formula & space group & functional & DOS at the Fermi level [per eV per atom] \\
\hline
Co1 Rh2 V1 & P4/mmm & DFT (r2SCAN) & 0.61 \\
SrLa4Au5 & P4/mmm & DFT (r2SCAN) & 0.72 \\
Er6 Mn1 Te2 & P-62m & r2SCAN+rVV10 & 0.52 \\
Co1 Ge1 Ru1 Ti1 & F-43m & DFT (r2SCAN) & 0.34 \\
In1 Se2 Ta1 & P-6m2 & DFT (r2SCAN) & 0.36 \\
In3 Nb2 Ti3 & Immm & DFT (r2SCAN) & 0.58 \\
Au1 Cu2 Si1 & Pmm2 & DFT (r2SCAN) & 0.28 \\
Y3Pd2Ga4 & C2/m & DFT (r2SCAN) & 0.28 \\
Heusler ScCu2Al & - & DFT (r2SCAN) & 0.37 \\
gamma-DyH3 & - & DFT (r2SCAN) & 0.005 \\
RbCe2Se3 & P63/mmc & r2SCAN+rVV10 & 0.40 \\
Al9 Ir3 Y2 & C2/c & DFT (r2SCAN) & 0.30 \\
Ru5 Sc1 Y4 & P4/mmm & DFT (r2SCAN) & 0.69 \\
Hg1 Mg2 Pd3 & Cmmm & DFT (r2SCAN) & 0.24 \\
As2 Hf1 & Pnma & DFT (r2SCAN) & 0.090 \\
Ga2 Pd1 Rh1 & P4/mmm & DFT (r2SCAN) & 0.37 \\